Computed values

r2SCAN, against HSE06's band edges predicts that interstitial H in Gd2S3-type Y2O3 in Pnma has a defect's donor level, below the conduction-band bottom of 0.99 eV, a defect's acceptor level, above the valence-band top of 3.29 eV, a defect's deepest level, from the nearer band edge of 0.99 eV and a formation energy of interstitial H⁺ at the valence-band top, from H2 gas of -1.73 eV.
r2SCAN predicts that PrHfPt in P4/nmm has a shear modulus of 30 GPa and a Young's modulus of 81 GPa.
r2SCAN gives Rb2Zn3GeAs4 in C222, no. 21 an elongation of the equilibrium shape of 1.01, a flatness of the equilibrium shape of 1.527, a share of the equilibrium shape on its main form of face of 74 %, a mean surface energy of the equilibrium shape of 0.33 J/m², a formation energy of a 5 nm particle of -0.345 eV per atom and a sphericity of the equilibrium shape of 0.87.
PBEsol predicts that Hf2Al3C4 in P6_3/mmc, no. 194 has a formation energy of -0.5 eV per atom.
r2SCAN gives AuSc16Mo7O48 in Fmmm, no. 69 a shear modulus of 86 GPa and a Young's modulus of 224 GPa.
r2SCAN gives Ti4TlAlC2 in P-6m2, no. 187 a bulk modulus of 141 GPa.
PBEsol predicts that D8m pentatungsten trisilicide has a bulk modulus of 285 GPa.
optB86b-vdW gives Ge2Se3 in P-31m, no. 162 a barrier to sliding of 1.96 meV/Å².
r2SCAN gives AcSi2 in I4_1/amd, no. 141 a volume of 24 Å³ per atom.
r2SCAN gives interstitial F in La2AgIn8 in P4/mmm, no. 123 (remark: with the framework broken) a binding energy of one added F atom of 3.52 eV.
r2SCAN predicts that Fe2Co3Ga in P-3m1, no. 164 has a magnetic moment of 1.7 μB per atom.
r2SCAN predicts that Fe5Si3 in P63/mcm has a largest atomic moment of 2.45 μB, a magnetisation of 0.00 T, a size of the spin polarisation at Fermi level of 0.00 % and a lead of parallel spins over the best other order of -11 meV per magnetic atom. Experimentally, Fe5Si3 (P63/mcm) has an ordered moment of 1.05 μB (D8_8 (Mn5Si3 type), for Fe, 0 K, 4d site) and a saturation magnetisation of 0.75 T.
DD-r2SCANH with spin-orbit coupling gives (pentafluorophenyl)silver(I) in Cmcm, no. 63 an excess of the least direct gap over the band gap by DD-r2SCANH of 0.54 eV.
r2SCAN gives RuIn32As7P24 (011) in P1, no. 1 a surface energy of 0.7 J/m².
r2SCAN, against HSE06's band edges predicts that K substituting for Sr in n = 3 Ruddlesden–Popper Sr4Ti3O10 has a defect's donor level, below the conduction-band bottom of 2.81 eV, a defect's acceptor level, above the valence-band top of 0.55 eV, a defect's deepest level, from the nearer band edge of 0.55 eV, a peak of the defect's emission of 2.11 eV and a defect's classical barrier to capture of 1.31 eV.
r2SCAN predicts that the (001) surface of HoNbGe in P4/nmm has a surface energy of 1.0 J/m².
r2SCAN predicts that Hf2Ti3Ga4 (100) in Cmcm, no. 63 has a surface energy of 1.6 J/m².
r2SCAN+U predicts that triple perovskite barium cobalt niobate has a density of 6.45 g/cm³ and an energy above competing phases of -37 meV/atom.
r2SCAN+rVV10 gives Ga2GeSe in I-42d, no. 122 a volume of 23 Å³ per atom.
r2SCAN predicts that Ta2Pd3 in I4/mmm has a magnetic moment of 0.0 μB per atom.
r2SCAN gives ordered HgSe0.25S0.75 in P3_121, no. 152 a magnetic moment of 0.0 μB per atom.
r2SCAN predicts that Ni2InGe in P2_1/m, no. 11 has a density of 8.35 g/cm³, an energy above competing phases of 48 meV/atom, a cohesive energy of 4.10 eV/atom and a states at Fermi level of 0.39 per eV per atom.
r2SCAN+rVV10 gives Ni2SbTe2 in P6_3/mmc, no. 194 a shear modulus of 26 GPa and a Young's modulus of 67 GPa.
r2SCAN+rVV10 gives InSn6Te8 in R-3 a shear modulus of 10 GPa and a Young's modulus of 25 GPa.